Calculations on GaB2N3 (space group Amm2, no. 38) with rev-vdW-DF2 yield a harmonic mean of the directional hole effective masses of 2.013 m_0. Calculations on a boron substitutional on gallium in beta-gallium selenide (1/16 substitution) with HSE06+D3(BJ) (remark: doubtful: it includes the strain energy of another functional's geometry) yield a substitution energy of 1.8 eV.